MgPbZn2Te4 (Amm2), on the lattice of MgCdZn2Te4 | LAK (remark: doubtful) | mean electron mass: 0.21 electron masses
CuAgSn6 (R-3) | r2SCAN | volume: 24.6 Å³ per atom
CO2 (P42/mnm), started as P41212 | HSE06+D3 | density: 1.609 g/cm³ | mean distance to the nearest neighbour: 1.162 Å | lattice constant c: 4.817 Å | shortest distance from C to another atom: 1.162 Å [observed: CO2 (solid, Pa-3): density = 1.56 g/cm³ (solid)]
HfZr3STe7 (P3m1), at 1.5 GPa | MGGAC | density of states within about 0.4 eV of the Fermi level: 0.213 states/eV per atom
InNiGaF6 (P312) | HSE06 | bulk modulus: 38 GPa
Sb2Se2Te (R-3m), -1% uniaxial strain along [0001] | vdW-DF-cx | calculated band gap: 0.43 eV
C6F8O4 (P-1), at 1.5 GPa | rVV10 | calculated smallest direct gap: 3.008 eV
Li4TiS4 (I-42m) | LDA | hole mass (harmonic mean over directions): 1.450 m_e
InAl5AsSb5 (P3m1) | AM05 | calculated band gap: 0.00 eV
CuAl3As2S2 (P-4m2) | LDA | hole mass (harmonic mean over directions): 0.418 m_e
Ni5Pd (P4/mmm) | r2SCAN | elastic constant C13: 171.4 GPa | elastic constant C33: 274.2 GPa | elastic constant C44: 127.8 GPa | largest spin moment on one atom: 0.816 μB | Poisson's ratio (Hill average): 0.306 | longitudinal speed of sound in a polycrystal: 5.849 km/s
Cs4TlBi3 (Pmm2) | PBEsol | volume: 49.5 Å³ per atom
FeCuS3 (R-3) | r2SCAN | density of states within about 0.2 eV of the Fermi level: 0.558 states/eV per atom | largest spin moment on one atom: 1.736 μB
Rb3FeO4 (I4/mmm), on the lattice of K3FeO4 | r2SCAN (remark: doubtful: two programs disagree under PBEsol) | net moment: 0.62 μB per atom
Ni5Cu3In4 (P3m1), at 16 GPa | CHGNet 0.3.0 (machine-learned potential) | volume: 13.1 Å³ per atom
perovskite potassium zinc fluoride (Pm-3m), -1.2% biaxial strain in the (110) plane | PBEsol | calculated band gap: 3.62 eV
BaTiO3 (Amm2) | HSE06+BSE | binding energy of the lowest direct exciton: 0.458 eV | energy of the lowest bright exciton: 3.915 eV | refractive index at 589 nm with excitons: 2.377 [observed: refractive index = 2.395 (orthorhombic, at 589 nm, least principal value)]
VRuIrSi3 (Pmm2) | MACE-MPA-0 (machine-learned potential) | shear modulus (Hill average): 35.87 GPa | Young's modulus (Hill average): 100.8 GPa | Poisson's ratio (Hill average): 0.405 | longitudinal speed of sound in a polycrystal: 5.484 km/s | transverse speed of sound in a polycrystal: 2.192 km/s | elastic Debye temperature: 294.1 K
Fe3Al2Ga (P-3m1) | HSE06 | calculated band gap: 0.00 eV
NbCo3NiAg (Cm), Cm order with 33% unlike pairs | PBEsol | net moment: 0.31 μB per atom
Ti3VAl2N2 (P-3m1) | r2SCAN | volume: 12.7 Å³ per atom
Nb3W7 (C2/m) | PET-MAD-S 1.6 (machine-learned potential) | volume: 16.5 Å³ per atom
GdNiAl4Ge2 (R-3m) | MACE-MPA-0 (machine-learned potential) | volume: 18.9 Å³ per atom
B5PAs3Sb (R3m), +3% biaxial strain in the (10-10) plane, other dimensions held | PBEsol | energy relative to the unstrained cell: 26.23 meV/atom | mean in-plane stress, positive in tension: 9.387 GPa
Ir2Co2RhAl5 (C2/m) | PBEsol | density of states within about 0.2 eV of the Fermi level: 0.427 states/eV per atom
SrN6 (P21/m) | PET-OMat-S (machine-learned potential) (remark: without LO-TO splitting) | top optical phonon: 2260 cm⁻¹
ε-dititanium nitride (P42/mnm), +1.2% biaxial strain in the (100) plane | GFN1-xTB (tight binding) | energy relative to the unstrained cell: -77.77 meV/atom | mean in-plane stress, positive in tension: -3.240 GPa
ScAgAlSn (Pmmm) | LDA | transverse speed of sound in a polycrystal: 2.698 km/s | elastic Debye temperature: 339.4 K
MnFe2Pt2Pd (P4/mmm) | PET-OMat-S (machine-learned potential) | bulk modulus: 163 GPa
RbRuO3 (P21/c) | HSE06 (remark: not the ground state; doubtful) | largest spin moment on one atom: 0.650 μB
Ir2AgCu3Al2 (R3m) | r2SCAN | volume: 13.3 Å³ per atom
Mn16SnGe (C2/m) | PET-OMat-S (machine-learned potential) | shear modulus (Hill average): 56.65 GPa | Young's modulus (Hill average): 151.2 GPa | Poisson's ratio (Hill average): 0.335 | longitudinal speed of sound in a polycrystal: 5.160 km/s | transverse speed of sound in a polycrystal: 2.571 km/s | elastic Debye temperature: 380.3 K